Computed values

Task: estimate the HSE result for the Sb_Bi defect in orthorhombic intermetallic K4ZnBi2 (#20) (1 in every 8 substituted) (remark: doubtful: it includes the strain energy of another functional's geometry).
Answer: substitution energy -0.23 eV

Q: What does HSE give for the Co_Fe defect in orthorhombic ruthenium iron silicide (RuFeSi) (#63) (doped with 25% cobalt)?
A: The density of states within about 0.4 eV of the Fermi level is 0.281 states/eV per atom, the spin polarisation near the Fermi level is 1.85 %, the net spin moment of the cell is 12.64 μB and the largest spin moment on one atom is 3.171 μB.

Q: What does r²SCAN give for the V_Co^{0} defect in tetragonal intermetallic CoAl2 (#123) (24-atom supercell)?
A: The density of states within about 0.4 eV of the Fermi level is 0.415 states/eV per atom.

Q: What does r²SCAN give for the Ni_Pt defect (site 1 of 3) in orthorhombic intermetallic V2RhPt5 (#55) (1 in every 20 substituted) (remark: doubtful)?
A: The lattice constant a is 5.476 Å, the lattice constant b is 10.97 Å, the lattice constant c is 3.849 Å, the mean distance from the doped site to its 12 nearest neighbours is 2.695 Å and the change in volume per atom is -0.859 %.

Task: estimate the optB88-vdW result for the H_i^{0} defect in tetragonal intermetallic Pt3Cu2Al3 (#99) (relative to the pure elements, supercell of 32 atoms) (remark: doubtful: it includes the strain energy of another functional's geometry).
Answer: formation energy 0.69 eV

Task: estimate the r²SCAN result for the orthorhombic ordered K0.5Li0.5CuBr2(001) surface (#23) (8.3 Å thin film).
Answer: ionization energy 5.49 eV

Task: estimate the GGA-PBEsol result for the Pb_Ag defect in tetragonal silver gold indium antimonide (AgAu2InSb2) (#115) (1 in every 4 substituted).
Answer: substitution energy -0.03 eV

Task: estimate the HSE result for the (11-20) surface of Nb2WCN2 (P-6m2) (8.8 Å film).
Answer: calculated band gap 0.00 eV

Q: What does DD-RSH-CAM give for monoclinic rubidium indium sulfide (RbIn5S8) (#12)?
A: The calculated widest gap near the Fermi level is 2.677 eV and the calculated gap between filled and empty levels is 2.677 eV.

Task: estimate the r²SCAN result for the Cd_In defect in monoclinic ordered In0.5Ga0.5S0.5Se0.5 (#10) (1 in every 8 substituted) (remark: doubtful: it includes the strain energy of another functional's geometry).
Answer: substitution energy 1.42 eV

Task: estimate the r²SCAN result for Co4Fe4PdPt3Ni4 (C2/m).
Answer: density of states within about 0.4 eV of the Fermi level 0.644 states/eV per atom, spin polarisation near the Fermi level -60.27 %, largest spin moment on one atom 3.199 μB and energy of mixing from CoFePdNi and CoFePtNi in the P2/m structure -0.784 meV/atom

Task: estimate the PET-OMat-S+D3(BJ) (machine-learned potential) result for the V_Ta^{0} defect in a sheet of Cl4NaOTa (relative to the pure elements, supercell of 28 atoms).
Answer: formation energy 11.31 eV